Calculated properties

rev-vdW-DF2 run on Ge2BiSb3Te8 in Pm (remark: doubtful: the gap is so narrow that the bands may be inverted) finished: effective mass of electrons = 0.09 m0
HSE06 run on Hf2IrPd, slab model of the (001) surface, roughly 9 angstroms thick, using the ordered phase's crystallographic axes finished: theoretical energy band gap = 0.00 eV
EAM (force field) run on Co3Fe2 (10-11) surface in R-3m, #166, 8.5 Å thick film (remark: not the ground state) finished: E_surf = 2.00 J/m²
HLE16 run on Ba2FeLaO6 in Fm-3m, #225 (remark: not the ground state; doubtful) finished: harmonic mean of the directional hole effective masses = 2.245 m0
r2SCAN run on Al5CuZr2 in Pbam, #55, Hf_Zr defect, sublattice concentration 1/8 finished: D(E) averaged from about 0.4 eV below to about 0.4 eV above EF = 0.251 states/eV per atom
HSE06 run on Cu2PdY3 in P4/mmm, #123, neutral V_Cu defect, 24-atom supercell, elemental reference states (remark: doubtful: it includes the strain energy of another functional's geometry) finished: ΔEf = 1.11 eV
OFR2 run on B2Fe2NbTa in Amm2, #38 finished: D(E) averaged from about 0.4 eV below to about 0.4 eV above EF = 0.373 states/eV per atom, spin polarization around the Fermi energy = -6.69 %, largest atomic spin magnetic moment = 2.233 μB
HSE06 run on GeIr2SiTi2 in P-6m2, #187 finished: ΔHf = -0.92 eV per atom
HSE06 run on Ru6Sc5Zr in C2/m, #12, Y_Sc defect (site 3 of 3), sublattice concentration 1/10 finished: D(E) averaged from about 0.4 eV below to about 0.4 eV above EF = 0.472 states/eV per atom
WC run on S2Se3Sn6 in C2/m, #12 finished: D(E) averaged from about 0.4 eV below to about 0.4 eV above EF = 0.318 states/eV per atom
rMS-RPBEl run on AuBi2Sb in R-3m, (11-20) surface, 10.7 Å film (remark: doubtful) finished: D(E) averaged from about 0.2 eV below to about 0.2 eV above EF = 0.423 states/eV per atom
PBEsol run on MgSr2Zn, slab model of the (110) surface, thickness ≈ 8 Å, In substituted for the outermost Mg finished: avg. NN distance rNN = 3.324 Å, thickness t measured between outermost atomic centres = 5.703 Å, distance from a substituent to the closest unsubstituted atom of the slab = 3.387 Å
PBEsol run on Al3GaIr2Mn4Pt2Rh4 in Fmm2, #42 finished: average distance from Ga to its 14 nearest neighbors = 2.781 Å
PBEsol run on Co2Ni2Ru3 (010) surface in Cm, #8, 6.4 Å thick film finished: avg. NN distance rNN = 2.426 Å, height difference between the highest and lowest nuclei in the film = 5.002 Å, minimum distance between any two atoms = 2.381 Å
vdW-DF2 run on Cd2HgS3 in Cmc21, #36 finished: theoretical direct band gap = 0.677 eV
HSE06 run on Cl6MnSnTl2 (11-20) surface in R-3, #148, 11.1 Å thick film (remark: not the ground state; doubtful: it includes the strain energy of another functional's geometry) finished: E_surf = 0.07 J/m²